First-principles data

## interstitial C near the interface of nitrided SiO2 on the polar faces of 4H-SiC, 5.6 Å into the amorphous SiO2 from interface 2, the C face, (000-1), of 4H-SiC against nitrided SiO2, bonded to 2 O + 1 Si at charge +2, bonded to 1 O + 2 Si at charge -2
HSE06 hybrid DFT results
remark: one site in one model; a metastable level; not converged with the cell's size; this method missed its lab check
+2/+1 CTL referenced to the 4H-SiC VBM: 1.32 eV
+2/+1 defect level measured down from the conduction-band bottom of 4H-SiC: 1.81 eV
(+2/+1) charge transition level above the VBM of amorphous SiO2: 3.64 eV
trap level (+2/+1) below EC of a-SiO2: 3.83 eV

## silicon vacancy close to the interface between an Al2O3 overlayer and 4H-SiC(0001), within the 4H-SiC layer, 4.0 Å from its C-polar (000-1) face adjoining Al2O3 at interface 2, site bonded to 4 C
HISS results
remark: one site in one model; a metastable level in HSE06; the defect moves or rebonds away from this site; includes a wider rearrangement of the stack; involves a charge that breaks a bond of the interface's own; not converged with the cell's size; the same calculation in HSE06 missed its lab check
+1/-3 CTL referenced to the 4H-SiC VBM: 1.72 eV